First-principles data

* Y<sub>4</sub>Bi<sub>3</sub>Se [#65]: r2SCAN+rVV10 ΔH<sub>f</sub> -1.35 eV atom⁻¹